Compound; Space group; System; Functional; Remark; Result
Ru₂WSi; P4/mmm, No. 123; -; SCAN+rVV10; -; "N(E) within ~0.2 eV of EF 0.481 states/eV per atom; average band velocity magnitude at EF 5.889 10⁵ m/s"
TiAuAl2; P4/mmm; -; r²SCAN; -; formation energy per atom -0.55 eV/atom
La₂Ge₂S; R-3m, No. 166; -; r2SCAN+SOC; -; volume 24.8 A^3/atom
LaRuRhAs2; I-4m2; -; r²SCAN; -; "N(E) within ~0.2 eV of EF 0.467 states/eV per atom; isotropically averaged Drude plasma energy 3.557 eV; in-plane Drude plasma frequency 3.400 eV; ωp ∥ c 3.851 eV; direction-averaged resistivity scaling figure of merit (ρ0λ) 20.49 10⁻¹⁶ Ω m²; bulk resistivity × MFP, basal plane 22.59 10⁻¹⁶ Ω m²"
CaSnO3; R-3; -; PBE0; -; calculated minimum direct energy gap 5.876 eV
ScY₄; I4/m, No. 87; -; WC; -; N(E) within ~0.2 eV of EF 1.739 states/eV per atom
Pb₄BeSSe₄; R3m, No. 160; -; PBEsol; without LO-TO splitting; ω_max(Γ) 391 cm-1
CoIrLaO₆; P312, No. 149; -; LDA; -; calculated band-gap energy 0.00 eV
GeCl₃; R-3, No. 148; -; HSE06+D3; -; volume 32.9 A^3/atom
AlPd₂La; R-3m, No. 166; -; r²SCAN; without LO-TO splitting; ω_max(Γ) 288 cm-1
CaZnIn5; P4/mmm; -; PET-MAD-S 1.6 (machine-learned potential); -; lowest optical-branch frequency at the BZ center (negative for an imaginary mode) 46.15 cm-1
Nb2Cr3Mo; R-3m; -; PBEsol; -; "polycrystalline longitudinal elastic wave velocity vl 6.104 km/s; aggregate shear-wave velocity VS 2.553 km/s; Debye temperature ΘD from the average sound velocity 353.9 K"
Sn₄AuCo; P4/mmm, No. 123; -; PBEsol; -; B0 89 GPa
Hg3SSe2; P3m1; -2.4% uniaxial strain along [11-20]; LDA; -; volume 26.8 A^3/atom
Au₂Cs₄SbP; Amm2, No. 38; -; r²SCAN; -; "lowest optical-branch frequency at the BZ center (negative for an imaginary mode) 26.93 cm-1; average high-frequency dielectric constant 6.271; long-wavelength refractive index n∞ averaged over polarisation directions 2.504"
TlLi₂AsO₄; I-42m, No. 121; -; r2SCAN+D3(BJ); -; volume 13.2 A^3/atom
Cd₄S₂TeSe; I-4m2, No. 119; -; LAK; -; N(E) within ~0.4 eV of EF 0.179 states/eV per atom
Zn₂AgHf; F-43m, No. 216; -; optB86b-vdW; -; volume 16.6 A^3/atom
Cu₂AgAsSe₄; I-42m, No. 121; -; HISS; doubtful; calculated band-gap energy 1.18 eV
Al₄NP₂As; Cm, No. 8; -; MACE-MPA-0 (machine-learned potential); -; B0 99 GPa
WLuF₆; Fm-3m, No. 225; -; PBEsol; without LO-TO splitting; ω_max(Γ) 625 cm-1
GaZnScHf; F-43m, No. 216; -; HSE06; -; lowest optical-branch frequency at the BZ center (negative for an imaginary mode) 147.1 cm-1
L12 Pt3Ag; Pm-3m; +2.4% biaxial strain in the (001) plane, other dimensions held; HSE06; without LO-TO splitting; ω_max(Γ) 182 cm-1
CN; Pnnm, No. 58; -4.5% (010) biaxial strain, out-of-plane dimension fixed; TPSS; -; calculated band-gap energy 4.60 eV